Simulation summary

compound, symmetry, case, theory, remark, result
MgZn2Al2O6, R3m, -, r2SCAN, without LO-TO splitting, highest phonon wavenumber at q = 0 (without LO–TO splitting) 745 cm^-1
wolframite-type GaTaO4, P2/c, -2.4% biaxial strain in the (001) plane, B3LYP, -, volume per atom 11 Å³ per atom
V4Al3, I4/mmm, -, rSCAN, -, volume per atom 14 Å³ per atom
MgK2ZnH4F2, I4/mmm, -, LDA, -, maximum phonon frequency at Γ (simulation cell) 1513 cm^-1
SrTiPt2Ga, I-4m2, -, r2SCAN, -, volume per atom 20 Å³ per atom
NiCu2Sn4, C2/m, +1% uniaxial strain along [001], r2SCAN, -, largest Ni–ligand distance in the first coordination shell 2.817 Å; average lateral strain -0.339 %
SrMgAg2In2, C2/m, -, HSE06, -, density of states N(E) averaged over approximately E_F ± 0.4 eV 0.358 states/eV per atom
BaHf2As2, I4/mmm, -, PBEsol, -, compression modulus 58 GPa
Cs2SrCl4, I4/mmm, on the lattice of Cs2CaCl4, HLE16, -, mean clamped-ion dielectric constant 2.156; isotropically averaged refractive index n(λ → ∞) 1.468; linear birefringence (e-ray index minus o-ray index) 0.010
PbGe2Si7, R3m, -, MS-B86bl, -, density of states N(E) averaged over approximately E_F ± 0.2 eV 0.101 states/eV per atom
Ba2P, I41/amd, in the unit cell of Sr2P, r2SCAN+SOC, -, density of states N(E) averaged over approximately E_F ± 0.2 eV 0.591 states/eV per atom
SrYScTe4, P2/m, "ε_biax = +2.4% in the (001) plane, all other strains zero", r2SCAN, -, calculated minimum direct band gap 1.093 eV